Simulation summary

MnMoTeO6 (P21212, #18), (013) face, terminated by a half-occupied layer of O over a half-occupied layer of Te, O (out of MnO2), a half-occupied layer of O, Mo, a half-occupied layer of O, a half-occupied layer of O, a half-occupied layer of O, MnO (out of MnO2), a half-occupied layer of Te, MnO2, a half-occupied layer of O and Mo, from the bulk band edges / HSE06 hybrid DFT / electron affinity 3.5 eV
ScAsO4 (scandium orthoarsenate) (Cmcm, #63), (001) face, terminated by a half-occupied layer of Sc over O, from the bulk band edges / HSE06 hybrid DFT / electron affinity 1.9 eV
Sr2Sn(Se4)(OH)6·6H2O (P-1), (1-10) surface, ending in H (out of OH3) over O, H, Sr, OH2 (out of OH3) and 2 O, from the bulk band edges / r2SCAN+rVV10 / electron affinity 3.8 eV
Bi4In2S9 (P-3c1, #165), (0001) face, terminated by Bi over 3 S and Bi, from the bulk band edges / r2SCAN+rVV10 / electron affinity 3.8 eV
K2GeF6 (P63mc), (10-10) surface, ending in half a plane of K over F, from the bulk band edges / HSE06 hybrid DFT / electron affinity 0.4 eV
AgAuF4 (silver tetrafluoroaurate) (I4/mcm, #140), (001) face, terminated by a half-occupied layer of Au over 2 F, from the bulk band edges / r2SCAN meta-GGA / electron affinity 6.2 eV
Hg2Cd2ZnSe5 (I-4m2, #119), (1110) face, terminated by Hg2Cd2ZnSe5 over Hg2Cd2ZnSe5, from the bulk band edges / r2SCAN+rVV10 / electron affinity 5.3 eV
La10S19 (P42/n, #86), (001) face, terminated by 2 S over S, from the bulk band edges / r2SCAN meta-GGA / electron affinity 4.6 eV
MgSnAsP (Cc, #9), (110) face, terminated by a half-occupied layer of As over Mg, As and Sn, from the bulk band edges / r2SCAN+rVV10 / electron affinity 3.3 eV
CaCo3(P2O7)2 (P21/c), (100) surface, ending in O (out of PO) over half a plane of Ca, P (out of PO) and O, from the bulk band edges / r2SCAN+U / electron affinity 3.7 eV
BaO3 (Aea2, #41), (010) face, terminated by O over BaO, from the bulk band edges / r2SCAN meta-GGA / electron affinity 1.8 eV
α-dilanthanum trisulfide, (201) face, terminated by a half-occupied layer of S over S (out of LaS), a half-occupied layer of La, La (out of LaS), a half-occupied layer of S and S, from the bulk band edges / HSE06 hybrid DFT / electron affinity 3.8 eV
ordered W0.25Mo0.75Se2 (P-6m2, #187), (0001) face, terminated by Se over Mo, Se, Se and W, from the bulk band edges / r2SCAN+rVV10 / electron affinity 4.2 eV
SrZr(PO4)2 (P-1), (011) surface, ending in O (out of 3 O) over 2 O (out of 3 O) and O, from the bulk band edges / r2SCAN meta-GGA / electron affinity 3.4 eV
ZnGeAsP (Cc, #9), (110) face, terminated by a half-occupied layer of As over Zn, from the bulk band edges / r2SCAN meta-GGA / electron affinity 3.6 eV
Gd3ScO6 (R-3, #148), (10-11) face, terminated by a half-occupied layer of Gd over O, from the bulk band edges / HSE06 hybrid DFT / electron affinity 0.1 eV